Simulation summary

compound  system  functional  remark  result
a free-standing (11-20) film of 3 cation layers cut from hexagonal (P-3m1) La2O3  indexed on a 3.9 × 3.9 × 6.1 Å cell, bare  HSE06 on r2SCAN+rVV10 geometries  this method missed its lab check; the k-mesh can miss a band edge  depth of the bulk valence band maximum below the average of the two surface vacuum levels 5.05 eV
α-cristobalite SiO2(101) surface with 4.9 single silanol groups per nm²  band of the symmetric C-H stretch of CH3 bonded to N (4 modes per cell) at the reacting site after the step O-H* + SiMe2(NMe2)2 → O-SiMe(NMe2)2* + CH4, A_cell = 1.6 nm²  r2SCAN+rVV10  such values missed their lab check in r2SCAN+rVV10; the product may have lower forms  minimum harmonic wavenumber among the band's modes 2948 cm-1; max. harmonic freq. in the band 2981 cm-1; harmonic infrared absorption frequency for surface-normal polarisation 2956 cm-1; harmonic IR band position for light polarized parallel to the surface 2963 cm-1